Calculated properties

1. Zr_Al in Al$_{3}$Sc(111) (top surface layer, Al/Sc-terminated): rev-vdW-DF2 Zr z-coordinate relative to the top atoms of the clean slab (positive towards vacuum) 0.12 Å, displacement Δr of Zr from its nominal lattice site 0.13 Å, shortest Zr–Sc distance 2.93 Å, shortest Zr–Al distance 2.95 Å, Bader effective charge of Zr 0.44 e, maximum host-atom displacement 0.09 Å